First-principles data

LaIrPb₂ (Cmcm) by HSE => mean atomic volume 26.8 Å³ per atom
Sc₅Ga₃N₈ (C222) by PET-OMat-S (machine-learned potential) => mean atomic volume 11.0 Å³ per atom